| compound | symmetry | theory | formation energy [eV per atom] |
|---|---|---|---|
| Ba2CeMnO5 | Pnma | r²SCAN+U | -3.02 |
| Ni3ZnB2 | C2/m | r²SCAN | -0.29 |